DFT results

formula & symmetry & system & theory & lowest optical phonon frequency at Γ (imaginary shown as negative) [cm⁻¹] \\
\hline
stannite-type Cu2ZnSiTe4 & - & -1.2% biaxial strain in the (100) plane & PET-OMat-S+D3(BJ) (machine-learned potential) & 44.20 \\
KAgSe & P4/nmm & +3.6% shear strain between [001] and [110] & PBEsol & 43.24 \\